Q: What does r²SCAN+rVV10 give for Ca(ClO2)2 [Ccce]?
A: The average phonon frequency of the Ca atoms is 211 cm-1, the average phonon frequency of the Cl atoms is 323 cm-1 and the average phonon frequency of the O atoms is 384 cm-1.

Task: estimate the DFT (r2SCAN) result for Fe3GaGe2 [P6/mmm].
Answer: one-dimensional rms displacement of Fe atoms at 0 K 0.038 Å, one-dimensional rms displacement of Ga atoms at 0 K 0.042 Å and one-dimensional rms displacement of Ge atoms at 0 K 0.041 Å

Q: What does r²SCAN+U+rVV10 give for MnHfBr6 [P-31c]?
A: The root mean square atomic displacement (Mn, ∥ c, 298 K) is 0.166 Å, the Mn RMS displacement ⊥ c at 298 K is 0.141 Å, the root mean square atomic displacement (Hf, ∥ c, 298 K) is 0.139 Å, the Hf RMS displacement ⊥ c at 298 K is 0.126 Å, the root mean square atomic displacement (Br, ∥ c, 298 K) is 0.150 Å and the Br RMS displacement ⊥ c at 298 K is 0.149 Å.

Task: estimate the HSE06+SOC result for n-type conduction in orthorhombic MgO₃Te [Pnma].
Answer: (S²σ/τ)_max at T = 300 K 18 ×10¹⁰ W/(m K² s), (S²σ/τ)_max at T = 600 K 38 ×10¹⁰ W/(m K² s) and (S²σ/τ)_max at T = 900 K 52 ×10¹⁰ W/(m K² s)